Hf3NbAl2 in P-3m1; r²SCAN; sizes of spin moments (with spin-orbit coupling, Nb): 0.33 μB
Fe6CoIr in #65; r²SCAN; sizes of spin moments (with spin-orbit coupling, Co): 1.98 μB; sizes of spin moments (with spin-orbit coupling, Ir): 0.76 μB; net spin moment (with spin-orbit coupling): 19.42 μB per formula unit
Mn2HfSnO6 in #146; r²SCAN+U; sizes of spin moments (with spin-orbit coupling, Mn): 4.17 μB
TaFeSi in #62; r²SCAN; sizes of spin moments (with spin-orbit coupling, Fe): 2.18 μB
TaMnCo in #74; r²SCAN; sizes of spin moments (with spin-orbit coupling, Ta): 0.41 μB; sizes of spin moments (with spin-orbit coupling, Mn): 2.55 μB; sizes of spin moments (with spin-orbit coupling, Co): 1.35 μB; net spin moment (with spin-orbit coupling): 3.23 μB per formula unit
Mg14CrSn in #38; r²SCAN; sizes of spin moments (with spin-orbit coupling, Cr): 4.07 μB
CoAu3Zn4 in #123; r²SCAN; sizes of spin moments (with spin-orbit coupling, Co): 1.59 μB
BaPuPt2As2 in #164; r²SCAN; sizes of spin moments (with spin-orbit coupling, Pu): 4.56 μB